{"compound": "TaMo", "space_group": "Pm-3m", "system": "+3.6% shear strain between [001] and [110]", "method": "PBE", "density of states within about 0.2 eV of the Fermi level [states/eV per atom]": 0.618, "mean Fermi velocity [10⁵ m/s]": 7.618, "shear stress [GPa]": 2.184}
{"compound": "tetragonal Al₄CuRu", "space_group": "#123", "method": "PBEsol", "density of states within about 0.2 eV of the Fermi level [states/eV per atom]": 0.344}
{"compound": "hexagonal Ga₂CuSiN₄", "space_group": "#187", "system": "(0001)-plane biaxial strain: +0.75%", "method": "PBEsol", "density of states within about 0.2 eV of the Fermi level [states/eV per atom]": 0.184, "energy relative to the unstrained cell [meV/atom]": 1.764, "mean in-plane stress, positive in tension [GPa]": 3.660}
{"compound": "hexagonal Ga₅Mg", "space_group": "#187", "method": "PBEsol", "density of states within about 0.2 eV of the Fermi level [states/eV per atom]": 0.404}
{"compound": "monoclinic NbTa₅N₃", "space_group": "#8", "system": "(001)-plane biaxial strain: -1%", "method": "LAK", "density of states within about 0.2 eV of the Fermi level [states/eV per atom]": 0.319}
{"compound": "trigonal RhRu", "space_group": "#156", "method": "r²SCAN+rVV10", "density of states within about 0.2 eV of the Fermi level [states/eV per atom]": 1.033}
{"compound": "Pt5PdGe2Si", "space_group": "Amm2", "system": "+2.4% biaxial strain in the (001) plane", "method": "PBEsol", "density of states within about 0.2 eV of the Fermi level [states/eV per atom]": 0.214, "energy relative to the unstrained cell [meV/atom]": 8.650, "mean in-plane stress, positive in tension [GPa]": 3.797}
{"compound": "tetragonal VTiPb₂O₆", "space_group": "#123", "method": "SCAN", "density of states within about 0.2 eV of the Fermi level [states/eV per atom]": 0.194, "spin polarisation near the Fermi level [%]": 99.99, "largest spin moment on one atom [μB]": 1.032}
{"compound": "ZrMoN2", "space_group": "P-6m2", "method": "RPBE", "density of states within about 0.2 eV of the Fermi level [states/eV per atom]": 0.528}
{"compound": "tetragonal IrCo₃", "space_group": "#123", "system": "fixed Co₃Cu cell", "method": "vdW-DF-cx", "density of states within about 0.2 eV of the Fermi level [states/eV per atom]": 1.386, "mean Fermi velocity [10⁵ m/s]": 2.979, "spin polarisation near the Fermi level [%]": -9.31, "largest spin moment on one atom [μB]": 1.468}
{"compound": "InZr₂C MAX phase", "system": "biaxially strained by +3% in the (0001) plane, cell otherwise fixed", "method": "LDA", "density of states within about 0.2 eV of the Fermi level [states/eV per atom]": 0.297, "energy relative to the unstrained cell [meV/atom]": 32.06, "mean in-plane stress, positive in tension [GPa]": 9.141}
{"compound": "orthorhombic PtLa", "space_group": "#63", "method": "r²SCAN", "density of states within about 0.2 eV of the Fermi level [states/eV per atom]": 0.713, "mean Fermi velocity [10⁵ m/s]": 5.619}
{"compound": "rhombohedral Li₂GeCrS₆", "space_group": "#146", "method": "PBE", "remark": "doubtful", "density of states within about 0.2 eV of the Fermi level [states/eV per atom]": 0.209}
{"compound": "SnCuO2", "space_group": "P4mm", "method": "WC", "density of states within about 0.2 eV of the Fermi level [states/eV per atom]": 0.389, "mean Fermi velocity [10⁵ m/s]": 3.512}
{"compound": "RuNiGe2", "space_group": "P4/mmm", "system": "+1.8% shear strain between [110] and [001]", "method": "PBEsol", "density of states within about 0.2 eV of the Fermi level [states/eV per atom]": 0.497, "mean Fermi velocity [10⁵ m/s]": 4.279, "energy relative to the unstrained cell [meV/atom]": 0.431, "shear stress [GPa]": 0.665}
{"compound": "orthorhombic Li₄GeSiP₄", "space_group": "#38", "method": "PBE", "density of states within about 0.2 eV of the Fermi level [states/eV per atom]": 0.205}